Computed values

| Formula | Space group | Case | Method | Remark | Spin density integrated over the atom's Voronoi cell [electrons] |
|---|---|---|---|---|---|
| monoclinic HfO2 | P21/c | La on Hf's site, charge +2, spin 3/2, about C1 symmetry, nucleus: Hf with 7 O at 2.00 to 2.31 Å, 6.61 Å from the atom with the most spin | DD-PBE0 on HSE06 geometries | a lower, rearranged state exists | -0.013 |